DFT results

According to r2SCAN with HSE06 band edges, a crystalline MgTa gate electrode on a-Al2O3, interfacial oxygen 7 nm⁻² (remark: a learned potential made the glass; doubtful) has a hole Schottky barrier of 5.051 eV.